1. Ba2Nb2O7 (C2/m): DFT (r2SCAN) effective hole mass along a direction 13° from the a axis 2.6 m_e, valence-band hole effective mass at an angle of 13° to the reciprocal axis c* 3.1 m_e, m*h,b 10 m_e
2. Cs2BaNp2S7 (I4/mmm): r2SCAN+rVV10 ab-plane hole mass 2.8 m_e
3. FrPmSe2 (R-3m): r2SCAN+rVV10 ab-plane hole mass 0.60 m_e, hole mass parallel to the c-axis 4.0 m_e
4. Ca3V2Si3O12 (P-1): r2SCAN+U effective hole mass along a direction 10° from the a axis 5.6 m_e, valence-band hole effective mass at an angle of 9° to the reciprocal axis c* 9.3 m_e, effective mass of holes at 14° to the b-axis 11 m_e
5. CsHg2VCl8 (P-1): r2SCAN+rVV10 effective hole mass 12° away from the [110] direction 17 m_e, effective hole mass 11° away from the [1−10] direction 19 m_e
6. Ba3In2O5Cl2 (I4/mmm): DFT (r2SCAN) ab-plane hole mass 0.57 m_e
7. HgZnS2 (I-42d): DFT (r2SCAN) ab-plane hole mass 0.78 m_e, hole mass parallel to the c-axis 0.72 m_e
8. CsICl6 (C2/c): r2SCAN+rVV10 effective hole mass 3° away from the [101] direction 1.8 m_e, effective hole mass 3° away from the [10−1] direction 2.7 m_e, m*h,b 4.0 m_e
9. Bi7Ru3O18 (Cm): DFT (r2SCAN) m*h,b 0.65 m_e, hole mass parallel to the c-axis 0.94 m_e, effective mass of holes normal to the (100) plane 17 m_e
10. V2OF5 (P1): r2SCAN+U effective mass of holes at 2° to the b-axis 5.5 m_e, effective hole mass along a direction 5° from the a axis 23 m_e
11. KTl (Cmce): DFT (r2SCAN) a-axis hole effective mass 0.71 m_e, hole mass parallel to the c-axis 0.99 m_e, m*h,b 1.6 m_e
12. CuCrO2 (P6_3/mmc): r2SCAN+U ab-plane hole mass 2.5 m_e, hole mass parallel to the c-axis 11 m_e
13. N2H4·H2O (P3_121): r2SCAN+rVV10 ab-plane hole mass 6.3 m_e, hole mass parallel to the c-axis 28 m_e
14. ScCl3·6H2O (P2_1/c): r2SCAN+rVV10 m*h,b 5.7 m_e, effective hole mass along a direction 2° from the a axis 7.0 m_e, valence-band hole effective mass at an angle of 2° to the reciprocal axis c* 23 m_e
15. SrLaCuSeS2 (Cmcm): r2SCAN+rVV10 a-axis hole effective mass 0.80 m_e, hole mass parallel to the c-axis 2.0 m_e, m*h,b 5.5 m_e
16. Sr4Sn2Se9 (Pbam): r2SCAN+rVV10 hole mass parallel to the c-axis 1.1 m_e, m*h,b 12 m_e, a-axis hole effective mass 14 m_e